{"compound": "ZnTl₂Cl₄", "space_group": "P2₁/m", "method": "r²SCAN + SOC", "valence-band spin splitting Δ_v [meV]": 0.00, "valence-band linear Rashba/Dresselhaus spin-splitting coefficient [eV Å]": 0.00, "conduction-band spin splitting Δ_c [meV]": 0.00, "k-linear conduction-band spin-splitting coefficient [eV Å]": 0.00}
{"compound": "KCu2VS4", "space_group": "Ama2", "method": "r²SCAN + SOC", "valence-band spin splitting Δ_v [meV]": 0.00, "valence-band linear Rashba/Dresselhaus spin-splitting coefficient [eV Å]": 0.06, "conduction-band spin splitting Δ_c [meV]": 3}
{"compound": "N₂H₈NbOF₅", "space_group": "C2/c", "method": "r²SCAN + SOC", "valence-band spin splitting Δ_v [meV]": 0.00, "valence-band linear Rashba/Dresselhaus spin-splitting coefficient [eV Å]": 0.00, "conduction-band spin splitting Δ_c [meV]": 0.00, "k-linear conduction-band spin-splitting coefficient [eV Å]": 0.00}
{"compound": "C₈H₁₀CdClN₅O₂S₂", "space_group": "P2₁", "method": "r²SCAN + SOC", "valence-band spin splitting Δ_v [meV]": 0.00, "conduction-band spin splitting Δ_c [meV]": 0.00}
{"compound": "K₂GeF₈", "space_group": "C2/m", "method": "r²SCAN + SOC", "valence-band spin splitting Δ_v [meV]": 0.00, "valence-band linear Rashba/Dresselhaus spin-splitting coefficient [eV Å]": 0.00, "conduction-band spin splitting Δ_c [meV]": 0.00, "k-linear conduction-band spin-splitting coefficient [eV Å]": 0.00}
{"compound": "BaN₃Br", "space_group": "P2₁/m", "method": "r²SCAN + SOC", "valence-band spin splitting Δ_v [meV]": 0.00, "valence-band linear Rashba/Dresselhaus spin-splitting coefficient [eV Å]": 0.00, "conduction-band spin splitting Δ_c [meV]": 0.00, "k-linear conduction-band spin-splitting coefficient [eV Å]": 0.00}
{"compound": "RbSbBrF3", "space_group": "P-1", "method": "r²SCAN + SOC", "valence-band spin splitting Δ_v [meV]": 0.00, "valence-band linear Rashba/Dresselhaus spin-splitting coefficient [eV Å]": 0.00, "conduction-band spin splitting Δ_c [meV]": 0.00, "k-linear conduction-band spin-splitting coefficient [eV Å]": 0.00}
{"compound": "C₁₂H₁₁Cl₂HgNOS", "space_group": "P1̄", "method": "r²SCAN + SOC", "valence-band spin splitting Δ_v [meV]": 0.00, "valence-band linear Rashba/Dresselhaus spin-splitting coefficient [eV Å]": 0.00, "conduction-band spin splitting Δ_c [meV]": 0.00, "k-linear conduction-band spin-splitting coefficient [eV Å]": 0.00}
{"compound": "RbAu2As", "space_group": "Cmcm", "method": "r²SCAN + SOC", "valence-band spin splitting Δ_v [meV]": 0.00, "valence-band linear Rashba/Dresselhaus spin-splitting coefficient [eV Å]": 0.00, "conduction-band spin splitting Δ_c [meV]": 0.00, "k-linear conduction-band spin-splitting coefficient [eV Å]": 0.00}
{"compound": "CePb₂Cl₈", "space_group": "C2/m", "method": "r²SCAN + SOC", "valence-band spin splitting Δ_v [meV]": 0.00, "valence-band linear Rashba/Dresselhaus spin-splitting coefficient [eV Å]": 0.00, "conduction-band spin splitting Δ_c [meV]": 0.00, "k-linear conduction-band spin-splitting coefficient [eV Å]": 0.00}
{"compound": "C₁₄H₁₄S₂", "space_group": "P2₁/c", "method": "r²SCAN + SOC", "valence-band spin splitting Δ_v [meV]": 0.00, "valence-band linear Rashba/Dresselhaus spin-splitting coefficient [eV Å]": 0.00, "conduction-band spin splitting Δ_c [meV]": 0.00, "k-linear conduction-band spin-splitting coefficient [eV Å]": 0.00}
{"compound": "InTlK₂I₄", "space_group": "P2/m", "method": "r²SCAN + SOC", "valence-band spin splitting Δ_v [meV]": 0.00, "valence-band linear Rashba/Dresselhaus spin-splitting coefficient [eV Å]": 0.00, "conduction-band spin splitting Δ_c [meV]": 0.00, "k-linear conduction-band spin-splitting coefficient [eV Å]": 0.00}
{"compound": "Na₃PS₃", "space_group": "P2₁3", "method": "r²SCAN + SOC", "valence-band spin splitting Δ_v [meV]": 11, "valence-band linear Rashba/Dresselhaus spin-splitting coefficient [eV Å]": 0.14, "conduction-band spin splitting Δ_c [meV]": 1}
{"compound": "C₁₂H₁₇BO₄S", "space_group": "P1̄", "method": "r²SCAN + SOC", "valence-band spin splitting Δ_v [meV]": 0.00, "valence-band linear Rashba/Dresselhaus spin-splitting coefficient [eV Å]": 0.00, "conduction-band spin splitting Δ_c [meV]": 0.00, "k-linear conduction-band spin-splitting coefficient [eV Å]": 0.00}
{"compound": "Cs₂SeS", "space_group": "P2₁/c", "method": "r²SCAN + SOC", "valence-band spin splitting Δ_v [meV]": 0.00, "valence-band linear Rashba/Dresselhaus spin-splitting coefficient [eV Å]": 0.00, "conduction-band spin splitting Δ_c [meV]": 0.00, "k-linear conduction-band spin-splitting coefficient [eV Å]": 0.00}
{"compound": "In₂CaSr₂As₄", "space_group": "C2/m", "method": "r²SCAN + SOC", "valence-band spin splitting Δ_v [meV]": 0.00, "valence-band linear Rashba/Dresselhaus spin-splitting coefficient [eV Å]": 0.00, "conduction-band spin splitting Δ_c [meV]": 0.00, "k-linear conduction-band spin-splitting coefficient [eV Å]": 0.00}
{"compound": "BiNaSi₂O₆", "space_group": "C2/c", "method": "r²SCAN + SOC", "valence-band spin splitting Δ_v [meV]": 0.00, "valence-band linear Rashba/Dresselhaus spin-splitting coefficient [eV Å]": 0.00, "conduction-band spin splitting Δ_c [meV]": 0.00, "k-linear conduction-band spin-splitting coefficient [eV Å]": 0.00}
{"compound": "Pb₄B₂O₁₀S", "space_group": "P2₁/c", "method": "r²SCAN + SOC", "valence-band spin splitting Δ_v [meV]": 0.00, "valence-band linear Rashba/Dresselhaus spin-splitting coefficient [eV Å]": 0.00, "conduction-band spin splitting Δ_c [meV]": 0.00, "k-linear conduction-band spin-splitting coefficient [eV Å]": 0.00}
{"compound": "Cs2CuBr3", "space_group": "C2/c", "method": "r²SCAN + SOC", "valence-band spin splitting Δ_v [meV]": 0.00, "valence-band linear Rashba/Dresselhaus spin-splitting coefficient [eV Å]": 0.00, "conduction-band spin splitting Δ_c [meV]": 0.00, "k-linear conduction-band spin-splitting coefficient [eV Å]": 0.00}
{"compound": "Ga₂Ge₂O₇", "space_group": "C2/m", "method": "r²SCAN + SOC", "valence-band spin splitting Δ_v [meV]": 0.00, "valence-band linear Rashba/Dresselhaus spin-splitting coefficient [eV Å]": 0.00, "conduction-band spin splitting Δ_c [meV]": 0.00, "k-linear conduction-band spin-splitting coefficient [eV Å]": 0.00}
{"compound": "ZrPbO₄", "space_group": "I4₁md", "method": "r²SCAN + SOC", "valence-band spin splitting Δ_v [meV]": 0.00, "conduction-band spin splitting Δ_c [meV]": 0.00, "k-linear conduction-band spin-splitting coefficient [eV Å]": 0.10}
{"compound": "C₅H₁₆NO₅P", "space_group": "P1̄", "method": "r²SCAN + SOC", "valence-band spin splitting Δ_v [meV]": 0.00, "valence-band linear Rashba/Dresselhaus spin-splitting coefficient [eV Å]": 0.00, "conduction-band spin splitting Δ_c [meV]": 0.00, "k-linear conduction-band spin-splitting coefficient [eV Å]": 0.00}
{"compound": "RbGeBr₃", "space_group": "Pna2₁", "method": "r²SCAN + SOC", "valence-band spin splitting Δ_v [meV]": 0.00, "valence-band linear Rashba/Dresselhaus spin-splitting coefficient [eV Å]": 0.10, "conduction-band spin splitting Δ_c [meV]": 21, "k-linear conduction-band spin-splitting coefficient [eV Å]": 0.31}
{"compound": "CdCa₂Br₆", "space_group": "C2/m", "method": "r²SCAN + SOC", "valence-band spin splitting Δ_v [meV]": 0.00, "valence-band linear Rashba/Dresselhaus spin-splitting coefficient [eV Å]": 0.00, "conduction-band spin splitting Δ_c [meV]": 0.00, "k-linear conduction-band spin-splitting coefficient [eV Å]": 0.00}